DFT results

Q: What does r2SCAN + SOC give for In$_5$As$_3$Se$_3$ (Pmm2) (remark: The undoped crystal's own electrons and holes change the coefficient by 10 μV/K or more up to 10¹⁹ per cm³ at 600 K and up to 10¹⁹ at 900 K, and the second set's often at heavier doping and lower temperature too. Those values, of which some even have their sign reversed, hang on the gap, and on giving electrons and holes the same relaxation time. r2SCAN usually makes a gap too narrow. HSE06 gives these bands a gap of 0.85 eV)?
A: The intrinsic a-axis conductivity normalised by the relaxation time τ at 300 K is 0.00080 ×10¹⁸ per Ω m s, the intrinsic a-axis conductivity normalised by the relaxation time τ at 600 K is 0.11 ×10¹⁸ per Ω m s, the intrinsic a-axis conductivity normalised by the relaxation time τ at 900 K is 0.65 ×10¹⁸ per Ω m s, the ratio of b-axis electrical conductivity to relaxation time at 300 K without doping is 0.00056 ×10¹⁸ per Ω m s, the ratio of b-axis electrical conductivity to relaxation time at 600 K without doping is 0.078 ×10¹⁸ per Ω m s and the ratio of b-axis electrical conductivity to relaxation time at 900 K without doping is 0.46 ×10¹⁸ per Ω m s.

Task: estimate the r2SCAN + SOC result for n-type carriers in ZnGaAlTeSe$_3$ (P1).
Answer: maximum power factor divided by relaxation time at 300 K 7.1 ×10¹⁰ W/(m K² s), maximum power factor divided by relaxation time at 600 K 24 ×10¹⁰ W/(m K² s) and maximum power factor divided by relaxation time at 900 K 45 ×10¹⁰ W/(m K² s)